Calculated properties

| Crystal | Case | Functional | Remark | Shortest distance from the molecule's Mo to an inhibitor's H [Å] | Height of the precursor's Mo above the undisturbed layer's top heavy atom [Å] | Net Bader charge of the adsorbed molecule [e] |
|---|---|---|---|---|---|---|
| amorphous Al<sub>2</sub>O<sub>3</sub> surface bearing 7.2 OH groups per nm² | bis(tert-butylimido)bis(dimethylamido)molybdenum adsorbed on a full inhibitor layer of butylphosphonic acid (bound by BuPO3H2 + OH* → PC4H10O3* + H2O; 5.4 per nm²), supercell area of 1.11 nm² | r2SCAN+rVV10 | crowded by its periodic images; one patch of a glass that a learned potential made; the reference layer relaxed to a lower form; the slab has a lower form | 3.20 | 1.8 | 0.02 |
| clean ruthenium (0001) surface | MoO2Cl2 adsorbed on a full inhibitor layer of acetic acid (bound by AcOH → C2H3O2* + ½ H2; 7.6 per nm²), less one molecule per cell,, supercell area of 1.57 nm² | r2SCAN+rVV10 | the adsorbed precursor is ionized, so this holds only at about one per cell | 3.15 | 2.6 | -0.45 |